Simulation summary

According to DFT (r2SCAN), Cs$_3$RbAuI$_2$Cl (Pm) has an a-axis lattice constant of 9.031 Å, a b of 5.196 Å, a lattice constant c of 9.038 Å, a ρ of 4.026 g cm⁻³, an average nearest-neighbour interatomic distance of 3.582 Å and a conventional unit-cell parameter β of 109.3 deg.